Computed values

r2SCAN with HSE06 band edges predicts that the Si(001)–Hf2Si interface, with interfacial Sb (remark: this method failed its lab check) has a Schottky barrier height for electrons of 0.26 eV and a Schottky barrier height for holes of 0.86 eV.